Hf₂PtS₂Te₃Se (space group Cm) by PET-OMat-S (machine-learned potential) (remark: doubtful: it includes the strain energy of another functional's geometry) → excess enthalpy over a mechanical mixture of Cm Hf₂PtS₂Se₄ and Cm Hf₂PtS₂Te₄ 37.99 meV/atom